- Pca2_1 HfO2 (101) slab in vacuum (8 cation layers), polar axis ∥ c, 3 O_ads (peroxide)/36 Å² on each face: PBEsol on r²SCAN+rVV10 geometries (remark: not checked against measurements; includes the effect of the field from its faces' net charge; it may have no barrier to the lower form; only metastable) surface excess energy per unit area relative to the parent crystal and gaseous O2 at 0 K, averaged over both sides 2.239 J/m^2, E_rel w.r.t. monoclinic P21/c bulk and O2(g) at 0 K 695.7 meV per cation, ΔE_rxn for bare film + O2 → surface peroxide, per O added (negative if exothermic) 0.204 eV
- a free-standing (101) film of 8 cation layers cut from polar orthorhombic (Pca21) ZrO2, polar axis c, with 3 × (O replaced by NH) on each face per 37 Å² cell, faces named by its polarization as cut: one-shot HSE06 on r²SCAN+rVV10 orbitals and geometries (remark: not checked against measurements; the film left that phase as it relaxed, and what it became depends on the search) slab excess energy over the bulk crystal and isolated NH3 and H2O at 0 K, divided by the combined area of both faces 2.785 J/m^2, energy with respect to the bulk monoclinic (P21/c) phase and isolated NH3 and H2O molecules at 0 K 868.2 meV per cation, total-energy change per substitution of NH for O on the bare film, with uptake of NH3 and release of H2O (negative when energetically favoured) 0.776 eV